Simulation summary

Calculations on CaPd2Zn2 (I4/mmm, tetragonal) with OFR2 yield a formation energy of -0.51 eV per atom.